According to GGA-PBEsol, BiSb (R3m) has an elastic constant C44 of 24.79 GPa.

According to DFT-LDA, W2Se3Te (P3m1) (P3m1 order with 15% unlike pairs) (remark: doubtful: it includes the strain energy of another functional's geometry) has an energy per atom referenced to the P3m1-ordered phase with 6% unlike pairs of -0.083 meV/atom.

According to RPBE, luzonite AlGa3As4 (P-43m) has a V/N of 24.4 Å3/atom.

Experiment gives SnS2 (CdI2 type, P-3m1) a smallest direct gap of 2.88 eV (single crystal, forbidden direct transitions, optical absorption). At the HSEsol level, 4H-SnS2 shows a computed direct gap Eg,dir of 2.171 eV.

At the GGA-PBE level, RuIr (P4/mmm) shows a N(E) within ~0.2 eV of EF of 0.936 states/eV per atom and a mean Fermi velocity ⟨vF⟩ of 6.862 10⁵ m/s.

At the GGA-PBEsol level, Tl2ClBr (P4/mmm) (remark: doubtful) shows an electron effective mass of 0.22 m_0.

According to GGA-PBE, Co2WMoO8 (P2) has a magnetization M of 0.50 Bohr magnetons per atom.

According to PET-OMat-S (machine-learned potential), TaVN2 (P-6m2) has a V/N of 9.8 Å3/atom.